Compound, System, Theory, Remark, Reaction energy (electronic) [eV], Gibbs free energy change at 200 °C for gaseous reactants and products each at 1 bar [eV], Gibbs free energy change at 300 °C for gaseous reactants and products each at 1 bar [eV], Gibbs free energy change at 400 °C for gaseous reactants and products each at 1 bar [eV]
reaction MoOCl4(g) + 4/3 (CH3)2NNH2(g) → Mo(s) + 4/3 CH3NCH2(g) + 2/3 N2(g) + 1/2 O2(g) + 4 HCl(g), -, r2SCAN+rVV10//rev-vdW-DF2, "this method missed its lab check, putting depositions too far uphill", 4.15, 0.76, 0.16, -0.43
reaction Ti(N(CH3)2)3Cp(g) + Si2H6(g) → TiSi2(s) + 3 CH3NCH2(g) + 5/2 C2H4(g) + 2 H2(g), -, optB88-vdW//rev-vdW-DF2, "this method missed its lab check, putting depositions too far uphill", 4.07, -0.04, -0.83, -1.62
reaction Ru(acac)3(g) + 8 O3(g) → Ru(s) + 15 CO2(g) + 21/2 H2(g), acac: acetylacetonate, optB88-vdW//rev-vdW-DF2, "this method missed its lab check, putting depositions too far uphill", -56.49, -68.22, -70.31, -72.40
reaction Ir(cod)Cp(g) + 5/4 CH3CH2OH(g) → Ir(s) + 13/8 cod(g) + 5/4 CH3CHO(g), "cod: 1,5-cyclooctadiene", optB88-vdW//rev-vdW-DF2, "this method missed its lab check, putting depositions too far uphill", -0.08, -0.76, -0.89, -1.02
reaction RhH(PF3)4(g) + 23/2 CH3CH(CH3)OH(g) → Rh(s) + 23/2 CH3C(CH3)O(g) + 4 PH3(g) + 12 HF(g), -, optB88-vdW//rev-vdW-DF2, "this method missed its lab check, putting depositions too far uphill", 15.95, 2.31, -0.10, -2.51
reaction Nb(CH3)3Cl2(g) + Si3H8(g) → NbSi2(s) + SiCl2(g) + 5/2 H2(g) + 3 CH4(g), -, optB88-vdW//rev-vdW-DF2, "this method missed its lab check, putting depositions too far uphill", -3.07, -5.16, -5.60, -6.03
reaction Ti(C6H6)2(g) + 3/2 [Al(N(CH3)2)3]2(g) → Al3Ti(s) + 2 C6H6(g) + 9 CH3NCH2(g) + 9/2 H2(g), -, rev-vdW-DF2, "this method missed its lab check, putting depositions too far uphill", 14.39, 3.12, 1.13, -0.88
"1:2:7 reaction of gaseous MoO₂Cl₂, SiCl₄ and H₂ yielding one formula unit of solid MoSi₂ plus 10 HCl(g) and 2 H₂O(g)", -, rev-vdW-DF2, "this method missed its lab check, putting depositions too far uphill", 5.01, 3.69, 3.33, 2.99
"gas-to-solid reaction forming one NiSi₂(s) from Ni(CO)₄(g) and 2 SiH₃N(CH₃)₂(g), with 2 CH₃NCH₂(g), 4 CO(g) and 4 H₂(g) as by-products", -, rev-vdW-DF2, "this method missed its lab check, putting depositions too far uphill", 4.38, -0.51, -1.39, -2.27
overall reaction Rh(CH₂CHCH₂)₃ (g) + Al(CH₃)₃ (g) → RhAl (s) + 2CH₃CHCH₂ (g) + 3C₂H₄ (g), -, r2SCAN+rVV10//rev-vdW-DF2, "this method missed its lab check, putting depositions too far uphill", -1.80, -3.93, -4.36, -4.78
reaction 1/2 [NiCl2]2(g) + 3/2 SiH4(g) → NiSi(s) + 1/2 SiCl4(g) + 3 H2(g), -, r2SCAN+rVV10//rev-vdW-DF2, "this method missed its lab check, putting depositions too far uphill", -3.33, -3.88, -3.98, -4.08
reaction 2 Ta(CH3)3Cl2(g) + 26/7 [AlH(CH3)2]2(g) → Ta2Al(s) + 17/7 Al(CH3)3(g) + 43/14 Al(CH3)2Cl(g) + 13/14 AlH(CH3)Cl(g) + 13/2 CH4(g), -, RPBE//rev-vdW-DF2, "this method missed its lab check, putting depositions too far uphill", -5.42, -9.73, -10.67, -11.58
the reaction Co(EtCp)2(g) + Si2H6(g) → CoSi2(s) + 2 cyclo[C(CHCH3)CHCHCHCH](g) + 4 H2(g), -, optB88-vdW//rev-vdW-DF2, "this method missed its lab check, putting depositions too far uphill", 0.34, -2.40, -2.89, -3.38
reaction Ir(C2H4)2(acac)(g) → Ir(s) + 17/4 C(s) + CO2(g) + 15/4 CH4(g), acac: acetylacetonate, RPBE//rev-vdW-DF2, "this method missed its lab check, putting depositions too far uphill", -4.21, -6.68, -7.14, -7.59